Calculated properties

| Formula | Symmetry | Case | Functional | Result |
|---|---|---|---|---|
| PdNiCo10Mn8 | I4/mmm | - | PET-OMat-S (machine-learned potential) | mixing enthalpy with respect to P4/mmm Mn4Co5Ni and P4/mmm Mn4Co5Pd 7.019 meV per atom |
| GaFeMn2 | Fm-3m | - | MACE-MPA-0 (machine-learned potential) | minimum optical phonon frequency ω_min at the Γ point (imaginary modes negative) 186.0 cm⁻¹ |
| La2Si2O7 | C2/m | (110) surface, 11.4 Å film | HISS | computed Eg (direct) 6.059 eV |
| MgBaSi | Pnma | (010) face, t_film = 7.1 Å | DFT-PBEsol | specific surface energy 0.83 J m⁻² |